Computed values

formula & symmetry & case & functional & remark & result & expt. \\
\hline
NaCrHfTe$_4$ & Cm & ferromagnetic (110) planes stacked antiferromagnetically & GGA-PBEsol & - & magnetization M 0.00 μB per atom & - \\
LaIn$_2$BiSe$_4$ & P2/m & (010) in-plane biaxial strain of +1.2% & r²SCAN & - & E$_{onset}$ (α = 10 μm⁻¹) 1.597 eV; spectral reflectance at 589 nm 43.94 %; real refractive index (589 nm) 4.413; extinction coefficient at 589 nm 1.480; real refractive index (193 nm) 0.898; extinction coefficient at 193 nm 1.828 & - \\
CdP$_2$ & Pna2$_1$ & (100) in-plane biaxial strain of +1% & r²SCAN & - & hole effective mass (harmonic mean over directions) 0.582 m_e; strain energy E$_s$ 1.214 meV per atom; average in-plane normal stress (+ tensile, − compressive) 0.955 GPa & - \\
CaCdPH & P6$_3$mc & - & DFT-LDA & - & electron effective mass m* 0.44 m_e & - \\
alpha-ruthenocene (C$_{10}$H$_{10}$Ru) & - & sheared by +3% between the [100] and [001] axes & LAK & doubtful & hole effective mass (harmonic mean over directions) 5.361 m_e & - \\
Mo2Ag2NiAl3 & P4mm & - & GGA-PBEsol & - & magnetization M 0.12 μB per atom & - \\
AgCuAuSn & Pmmm & - & PET-OMat-S (machine-learned potential) & - & ΔH$_f$ 0.01 eV atom⁻¹ & - \\
ScAlPAs & Cm & - & PET-OMat-S+D3(BJ) (machine-learned potential) & - & softest optical mode frequency at q = 0 (negative if unstable) 48.74 1/cm & - \\
Na2InH5 & P4/mmm & - & HSE & - & theoretical energy gap 1.48 eV & - \\
Ga$_3$Al$_3$As$_2$Sb$_4$ & P3m1 & - & PET-OMat-S+D3(BJ) (machine-learned potential) & - & bulk modulus K 55 GPa & - \\
CdSnBi$_2$ & Pmmn & in the HgSnBi$_2$ lattice & r²SCAN & - & ⟨d$_{NN}$⟩ 3.102 angstrom; avg. NN distance at the Cd site (8 neighbors) 3.256 angstrom & - \\
ordered Ba$_{0.5}$Sr$_{0.5}$TiO$_3$ & P4mm & (001) in-plane biaxial strain of +0.8% & PET-MAD-S 1.6 (machine-learned potential) & - & strain energy E$_s$ 1.566 meV per atom; average in-plane normal stress (+ tensile, − compressive) 2.490 GPa & - \\
CoNi & Pmma & - & DFT-LDA & - & μ$_{orb}$ of the most magnetic element 0.072 Bohr magnetons & - \\
PbO2 & Fm-3m & - & HSE & - & theoretical energy gap 0.00 eV & PbO2 (β, P42/mnm): optical gap = 1.7 eV \\
C$_{20}$H$_{16}$Br$_2$ & P$\bar{1}$ & (001) in-plane biaxial strain of +0.75% & HSE06+D3 & - & first-shell C bond distance (max.) 1.485 angstrom; ε$_{zz}$ (z normal to the (001) plane) -0.902 % & - \\
Au$_2$HgGeS$_4$ & I$\bar{4}$2m & - & r²SCAN & - & mean atomic volume 22.8 Å³/atom & - \\
MoRuIrO$_6$ & P$\bar{3}$m1 & ordered, space group P$\bar{3}$m1, 0% unlike pairs & MACE-MPA-0 (machine-learned potential) & - & ΔE relative to the P3m1 configuration -12.54 meV per atom & - \\
Ti3TaMn4 & Fmmm & - & HSE & doubtful: it includes the strain energy of another functional's geometry & ΔH$_f$ 0.54 eV atom⁻¹ & - \\
Si$_6$C$_5$Sn & P3m1 & under 1.5 GPa pressure & r2SCAN+rVV10 & - & theoretical energy gap 0.00 eV & - \\
ordered MoReS$_{1.5}$Te$_{2.5}$ & P3m1 & - & r2SCAN+rVV10 & - & mean density of states in a window of roughly ±0.4 eV centred on E$_F$ 0.340 states/eV per atom; degree of spin polarisation around E$_F$ 26.84 %; largest local magnetic moment (spin contribution) 0.783 Bohr magnetons & - \\
BaAlBr$_6$ & Fm$\bar{3}$m & under 1.5 GPa pressure & rSCAN & - & mean density of states in a window of roughly ±0.2 eV centred on E$_F$ 1.212 states/eV per atom & - \\
CdTaNi$_2$ & P4/mmm & - & r²SCAN & - & elastic Debye temperature θ$_D$ 305.9 K & - \\
PdAg$_2$Sn$_4$ & R$\bar{3}$m & - & PET-OMat-S (machine-learned potential) & - & bulk modulus K 56 GPa & - \\
ScMnSe3 & Pnma & - & r²SCAN & - & mean density of states in a window of roughly ±0.4 eV centred on E$_F$ 0.267 states/eV per atom; degree of spin polarisation around E$_F$ 88.51 %; largest local magnetic moment (spin contribution) 3.924 Bohr magnetons & - \\
Cu$_3$VO$_4$ & I$\bar{4}$2m & - & MACE-MPA-0 (machine-learned potential) & - & mean atomic volume 12.2 Å³/atom & - \\
La$_6$GeBi$_2$ & Amm2 & - & HSE & - & theoretical energy gap 0.00 eV & - \\
TiNiGe & P$\bar{6}$2m & under 20 GPa pressure & GGA-PBEsol & - & mean atomic volume 12.3 Å³/atom & - \\
Ga$_2$AlPTe$_3$ & Cm & in the Ga$_2$AlPSe$_3$ lattice & HSE & - & theoretical energy gap 0.44 eV & - \\
MnHg$_3$Se$_4$ & P$\bar{4}$3m & - & HSE & - & magnetization M 0.62 μB per atom & - \\
Ba$_2$MgAgAl$_4$ & C2/m & +1.6% uniaxial strain parallel to [010] & GGA-PBEsol & - & mean atomic volume 27.6 Å³/atom & - \\
Ge5Si4C3 & Pm & - & TM & - & mean density of states in a window of roughly ±0.4 eV centred on E$_F$ 0.092 states/eV per atom & - \\
KP$_3$O$_8$ & C2/m & - & GGA-PBEsol & - & mean atomic volume 12.4 Å³/atom & - \\